Calculated properties

With DFT-HSE06, we obtain for a neutral vacancy on the sulfur sublattice (next to 3 Cd and 1 Mg) in monoclinic magnesium cadmium mercury sulfide Mg2Cd3HgS6 (space group Cm, #8) (36-atom cell, from the pure elements) an energy of formation of 3.02 eV.
Calculations on a neutral vacancy on the lead sublattice (site 4 of 4) in orthorhombic lead mercury telluride Pb7HgTe8 (space group Pmmm, #47) (32-atom cell, from the pure elements) with revTPSS (remark: doubtful: it includes the strain energy of another functional's geometry) yield an energy of formation of 2.05 eV.
Calculations on a neutral S vacancy in CdHgSTe (space group I212121) (32-atom cell, from the pure elements) with MACE-MPA-0 (machine-learned potential) yield an energy of formation of 1.39 eV.
With DFT-r2SCAN, we obtain for neutral antisite thorium on the radium sublattice in hexagonal radium thorium nitride RaThN2 (space group P63/mmc, #194) (32-atom cell, from the pure elements) (remark: doubtful) an energy of formation of -1.37 eV.
Calculations on neutral antisite tellurium on the lead sublattice (site 2 of 3) in monoclinic lead tin telluride Pb5SnTe6 (space group P2/m, #10) (24-atom cell, from the pure elements) with PET-OMAD-S (machine-learned potential) yield an energy of formation of 1.58 eV.
Calculations on neutral antisite nickel on the iron sublattice (next to 3 Co, 4 Fe, 3 Ni and 2 Pd) in monoclinic Fe-Co-Pd-Ni compound Fe6Co2PdNi3 (space group P2/m, #10) (24-atom cell, from the pure elements) with DFT-PBEsol yield an energy of formation of -0.17 eV.
Calculations on neutral antisite germanium on the palladium sublattice in tetragonal strontium palladium rhodium germanide SrPdRhGe2 (space group P4/nmm, #129) (30-atom cell, from the pure elements) with DFT-PBEsol (remark: doubtful) yield an energy of formation of 0.67 eV.
With r2SCAN+SOC, we obtain for a neutral vacancy on the hafnium sublattice in orthorhombic hafnium tantalum niobium carbide HfTa2NbC4 (space group Pmm2, #25) (32-atom cell, from the pure elements) (remark: doubtful: it includes the strain energy of another functional's geometry) an energy of formation of 5.63 eV.